Within PBEsol, a Sb_Ge center in Mg8SiGe3 in #221 (substitution level 1/6) is found to have a substitution energy of 0.1 eV.
Y substituting for V in ilmenite-type CuVO3 in R-3 (1 in 8) was studied in PBEsol, where its substitution energy equals -0.8 eV.
A Sn_Sb center (next to 1 Al, 2 Ga and 1 In) in InGa4AlSb6 in #3 (substitution level 1/24) was studied in HSE06 (remark: doubtful: it includes the strain energy of another functional's geometry), where its substitution energy equals 1.1 eV.
Within WC, Ba substituting for Cs in Cs2TaBr2I4 in C2/m (1 in 8) (remark: doubtful: it includes the strain energy of another functional's geometry) is found to have a substitution energy of -0.6 eV.
Within r2SCAN, a Zn_Cu center in CuCNS in #186 (substitution level 1/8) is found to have a substitution energy of 1.5 eV.
An Y_Ba center in BaMn2Ge2 in #139 (substitution level 1/5) was studied in MACE-MPA-0 (machine-learned potential) (remark: doubtful: it relaxed to a cell whose proportions differ from the given one's by over 8%), where its substitution energy equals -0.2 eV.
Within r²SCAN+D3(BJ)-ATM, an In_Mg center in MgZnS2 in #115 (substitution level 1/8) is found to have a substitution energy of 3.3 eV.
An Al_Co center in ZrTaCo4 in #216 (substitution level 1/16) was studied in r²SCAN+rVV10, where its substitution energy equals -0.7 eV.